We ran HSE on Co on Nb's site in amorphous Nb2O5 (mean over sites) (remark: this method missed its lab check; a learned potential made the glass) and found that its vertical level above valence band (charge -3 to -2) is 1.25 eV and its vertical level below conduction band (charge -3 to -2) is 3.06 eV. We ran HSE on the point defect Ag_{i} in amorphous Ta2O5 (mean over sites) (remark: this method missed its lab check; a learned potential made the glass; only 1 of 6 sites gave a value) and found that its vertical level above valence band (charge +3 to +2) is 1.70 eV and its vertical level below conduction band (charge +3 to +2) is 3.17 eV. We ran HSE on the point defect Cu_{Hf} in amorphous HfO2 (mean over sites) (remark: this method missed its lab check; a learned potential made the glass) and found that its vertical level above valence band (charge -1 to -2) is 2.75 eV, its vertical level below conduction band (charge -1 to -2) is 2.87 eV, its vertical level above valence band (charge -2 to -1) is 0.52 eV and its vertical level below conduction band (charge -2 to -1) is 5.11 eV. When interstitial Ag in amorphous Zr2Al2O7 (mean over sites) is calculated with HSE (remark: this method missed its lab check; a learned potential made the glass), the vertical level above valence band (charge 0 to -1) is 4.88 eV, the vertical level below conduction band (charge 0 to -1) is 0.45 eV, the vertical level above valence band (charge -1 to 0) is 2.52 eV and the vertical level below conduction band (charge -1 to 0) is 2.81 eV. When the point defect Ag_{La} in amorphous La2O3 (mean over sites) is calculated with HSE (remark: this method missed its lab check; a learned potential made the glass), the vertical level above valence band (charge -1 to 0) is 0.16 eV and the vertical level below conduction band (charge -1 to 0) is 4.62 eV. When the point defect Cl_{N} in amorphous Si4N2O5 (mean over sites) is calculated with HSE (remark: this method missed its lab check in oxides; a learned potential made the glass; HSE06 spreads holes too much in silica; only 2 of 6 sites gave a value), the vertical level above valence band (charge +1 to +2) is -0.80 eV, the vertical level below conduction band (charge +1 to +2) is 6.31 eV, the vertical level above valence band (charge +1 to 0) is 3.53 eV and the vertical level below conduction band (charge +1 to 0) is 1.98 eV. When the point defect Cr_{Hf} in amorphous HfSiO4 (mean over sites) is calculated with HSE (remark: this method missed its lab check; a learned potential made the glass; only 1 of 6 sites gave a value), the vertical level above valence band (charge +1 to +2) is -0.63 eV and the vertical level below conduction band (charge +1 to +2) is 6.67 eV. We ran HSE on the point defect Cu_{i} in amorphous La2Si2O7 (mean over sites) (remark: this method missed its lab check; a learned potential made the glass) and found that its vertical level above valence band (charge +2 to +1) is 3.68 eV, its vertical level below conduction band (charge +2 to +1) is 2.16 eV, its vertical level above valence band (charge 0 to +1) is 2.67 eV, its vertical level below conduction band (charge 0 to +1) is 3.16 eV, its vertical level above valence band (charge 0 to -1) is 5.42 eV and its vertical level below conduction band (charge 0 to -1) is 0.40 eV. We ran HSE on the point defect C_{i} in amorphous TeO2 (mean over sites) (remark: this method missed its lab check; a learned potential made the glass; only 1 of 6 sites gave a value) and found that its vertical level above valence band (charge +4 to +3) is 3.15 eV, its vertical level below conduction band (charge +4 to +3) is 0.85 eV, its vertical level above valence band (charge +1 to +2) is 1.42 eV, its vertical level below conduction band (charge +1 to +2) is 2.45 eV, its vertical level above valence band (charge +1 to 0) is 2.60 eV and its vertical level below conduction band (charge +1 to 0) is 1.30 eV.